| Crystal | Space group | System | Functional | Remark | Result |
|---|---|---|---|---|---|
| HZO | Pc | (La_Zr–La_Hf) defect complex, polar orthorhombic phase, Hf and Zr in alternate (001) planes, charge -1, spin 1/2, about C1 symmetry, nucleus: O with 2 Hf at 2.07 to 2.11 Å and 1 Zr at 2.16 Å, 2.68 Å from the atom with the most spin | HSE06 hybrid DFT | this charge is never the stable one; the defect's images may have set the spin's place | principal ¹⁷O hyperfine value (smallest in size) 0.02 MHz; principal ¹⁷O hyperfine value (middle in size) 0.19 MHz; principal ¹⁷O hyperfine value (largest in size) -18.6 MHz; core-polarization part of the isotropic ¹⁷O hyperfine coupling 5.17 MHz |
| α-cristobalite SiO2(101) with 4.9 single silanols per nm² | - | band of the rock of CH3 bonded to N (mixed with the antisymmetric N-C stretch of CH3 bonded to N; the 4th highest in wavenumber of 4 such; 4 modes per cell) at the reacting site after the step O-H* + SiMe2(NMe2)2 → O-SiMe(NMe2)2* + CH4, 1.6 nm² cell | rev-vdW-DF2 | such values missed their lab check in r2SCAN+rVV10; the product may have lower forms | harmonic wavenumber (intensity-weighted mean) 1072 cm-1 |
| amorphous Ga-Zn oxide (Ga:Zn = 1:2) | - | Ga atom (bonded to 4 O; 3.71 Å from the defect) at interstitial H (charge -1; as H on metal; nearest metals Zn at 1.7 Å, Ga at 1.7 Å, Ga at 2.7 Å, Zn at 2.8 Å and Zn at 3.1 Å) | r2SCAN meta-GGA | not checked against measurements; a learned potential made the glass; usually not the lowest form at this charge; without the cell's charged background, about 0.2 eV higher per unit of positive charge; with the core hole its sign may differ | initial-state Ga 1s binding-energy shift (relative to its element's mean in the defect-free film) -0.07 eV; initial-state Ga 1s binding-energy shift (relative to the same atom without the defect) -0.07 eV |
| an O vacancy near the interface of amorphous Al2O3 on ZnO(11-20) | - | 3.8 Å into the ZnO from interface 1, at a site bonded to 4 Zn, Fermi level at the VBM of ZnO, against O2 molecules | r2SCAN meta-GGA | one site in one model; not checked against measurements | formation energy (charge +2) 2.66 eV; formation energy (charge +1) 3.74 eV; formation energy (charge 0) 4.13 eV |